Calculated properties

## NbN, (10-10) film, about 10 Å thick, with Ta for the outermost Nb
DFT (LDA) results
WF: 4.29 eV